Computed values

r2SCAN+rVV10 predicts that LiFeI4 (P2/m) (spins ferromagnetic) has an energy of formation of -0.88 eV per atom.
Stillinger-Weber (force field) predicts that ordered HgS0.6Se0.4 (Cm, #8) (uniaxially strained by +1.6% along [010]) has a volume of 26.4 Å³ per atom.
DFT-PBEsol gives Ca2In intermetallic (Pnma, #62) a density of states within about 0.4 eV of the Fermi level of 0.795 states/eV per atom.
r2SCAN+rVV10 predicts that Be2Cd3STe4 (Cm, #8) (remark: doubtful: it includes the strain energy of another functional's geometry) has an energy of formation of -0.53 eV per atom.
DFT-PBEsol predicts that U2Fe2Sn intermetallic (P4/mbm, #127) has a density of states within about 0.2 eV of the Fermi level of 0.866 states/eV per atom.
RPA@r2SCAN predicts that hexagonal LiO (P63/mmc, #194) (P63/mmc before relaxation) has an energy of formation of -1.60 eV per atom. In the lab, LiO (P63/mmc) shows a formation enthalpy of -636 kJ/mol for Li2O2 (hexagonal).
mTASK predicts that CrKTeO6 (P312, #149) (at 5 GPa) has a net moment of 0.11 μB per atom.
DFT-PBEsol gives SnZnAg2S3Te (Cm, #8) (Cm configuration, 67% heteroatomic pairs) a calculated band gap of 0.00 eV.